With PBEsol, we obtain for Al diffusion along the coincidence interface of Cu(111) with W(110) (matched at 10:8 surface cells, rotated by 5.3°, W strained by -0.3% and -2.3%) (remark: the same calculation in r2SCAN missed its lab check; an idealized interface) an Al_Cu–V_Cu pair migration barrier along [1̄01] of 1.02 eV and an Al_Cu–V_Cu pair migration barrier along [12̄1] of 0.94 eV.
With r²SCAN+rVV10, we obtain for Al diffusion along the coincidence interface of Cu(111) with two sheets of graphene (near-coincidence match of 12:13 surface cells, in-plane rotation 16.1°, misfit accommodated by straining graphene -1.5% and -1.5%) (remark: the same calculation in r2SCAN missed its lab check; an idealized interface) an Al_Cu–V_Cu pair migration barrier along [1̄01] of 0.74 eV, an Al_Cu–V_Cu pair migration barrier along [12̄1] of 0.74 eV, an energy barrier for Al interstitial or interstitialcy migration along [1̄01] of 1.01 eV and an energy barrier for Al interstitial or interstitialcy migration along [12̄1] of 1.01 eV.